- TiSnO3 (R3m): HSE06 hybrid DFT calculated direct band gap 2.82 eV
- tetragonal KGaAl₄O₂N₄ (I4̄m2): HSE06 hybrid DFT calculated direct band gap 4.89 eV